First-principles data

In-Zn-O in the amorphous phase (In:Zn at. ratio 1:3), Zn atom (bonded to 4 O; 3.08 Å from the defect) at an O vacancy holding one H (charge +1; as H on metal; the missing O was bonded to 1 In and 3 Zn; nearest metals Zn at 1.9 Å, Zn at 2.0 Å, In at 2.3 Å, Zn at 2.4 Å and Zn at 3.1 Å) by r2SCAN meta-GGA (remark: not checked against measurements; a learned potential made the glass; without the cell's charged background, about 0.2 eV higher per unit of positive charge; with the core hole its sign may differ) -> initial-state Zn 1s binding-energy shift (relative to its element's mean in the defect-free film) -0.05 eV, initial-state Zn 1s binding-energy shift (relative to the same atom without the defect) 0.30 eV
chlorinated monoclinic HfO2(-111), with 9.2 Cl per nm², reaction Hf* + 4 Cl* + PEt3(g) → Hf vacancy + HfCl4(PEt3)(g) at a top Hf atom (originally bonded to 4 O and 3 Cl), 1.31 nm² cell by rev-vdW-DF2//r2SCAN+rVV10 (remark: not checked against measurements; includes the strain of a crowded layer; may include a rearrangement of the surface) -> overall reaction energy per atom removed -0.21 eV
Al3Hf [I4/mmm], chlorine substitutional on aluminum, the 4d Al site, D022 structure by RPBE + defect scattering theory (remark: not checked against measurements) -> residual resistivity in the dilute limit (averaged over directions) 17.5 μΩ cm per at.%
Pt [Fm-3m], freestanding 3.05-nm-thick (110)-oriented thin film, 22 atomic layers by DFT (PBEsol) -> density of states at the Fermi level 2.05 states/(eV atom)
monoclinic ZrO2 [P21/c], interstitial O, charge -1, spin 1/2, about C1 symmetry, nucleus: Zr with 8 O at 2.08 to 2.33 Å, 2.11 Å from the atom with the most spin by DD-PBE0 on HSE06 geometries (remark: this charge is never the stable one; the isotropic part is numerically unsure by about 3 MHz; the isotropic part lacks core polarization) -> isotropic ⁹¹Zr hyperfine coupling a 14.8 MHz
SiHCl3 adsorbed on the Si-terminated NiSi2(111) surface by optB88-vdW//rev-vdW-DF2 (remark: the same calculation in rev-vdW-DF2 missed its lab check on binding energies) -> harmonic free energy of adsorption at 10 Pa (200 °C) 0.69 eV, harmonic free energy of adsorption at 10 Pa (300 °C) 0.92 eV, harmonic free energy of adsorption at 10 Pa (400 °C) 1.15 eV
gaseous Ta(NtBu)F, name: (tert-butylimido)fluorotantalum by ωB97X-D3(BJ) -> Ta-N distance 1.737 Å, Ta-F distance 1.876 Å, F-Ta-N angle 115 degrees
amorphous InGaZnO4 (cooled at 270 K/ps), O atom (bonded to 1 In, 2 Ga and 1 Zn at 1.91 to 2.34 Å), defect-free, quenched sample 4 by r2SCAN meta-GGA (remark: such values missed their lab check; a learned potential made the glass) -> quadrupole coupling C_Q of ¹⁷O 2.33 MHz, field-gradient asymmetry η 0.79
gas-phase reaction between In(CH3)3 and SiH2 yielding the insertion product In(SiH2CH3)(CH3)2 by ωB97X-D3(BJ) -> Hirshfeld charge on the In in the product 0.49 e, Hirshfeld charge on the Si in the product 0.14 e
wurtzite GaN with Sc on 41.7% of the cation sites, with the dopants filling adjacent basal planes in turn, stress-free, Ga28Sc20N48 cell, single domain by r2SCAN meta-GGA (remark: the same calculation in r2SCAN+rVV10 missed its lab check) -> piezoelectric constant d33 6.3 pm/V, piezoelectric constant d31 -2.7 pm/V, piezoelectric constant d15 -5.0 pm/V, piezoelectric constant d33,f of a clamped film (along c) 3.89 pm/V
Mo(SiH3)F4 + F⁺ + 2e⁻ channel in the electron ionization of gas-phase Mo(SiH3)F5 by r2SCAN-D4//ωB97X-D3(BJ) (remark: not checked against measurements) -> thermochemical threshold energy at 0 K 21.38 eV
amorphous In-Ga-Zn oxide (In:Ga:Zn = 1:3:6), O atom (bonded to 1 In and 2 Zn; 3.29 Å from the defect) at an O vacancy (charge 0; the missing O was bonded to 1 Ga and 2 Zn; nearest metals Zn at 1.6 Å, Ga at 1.6 Å, Zn at 2.2 Å, Zn at 2.6 Å and Ga at 3.3 Å) by HSE06 on r2SCAN geometries (remark: such values missed their lab check; a learned potential made the glass) -> quadrupole coupling C_Q of ¹⁷O 4.74 MHz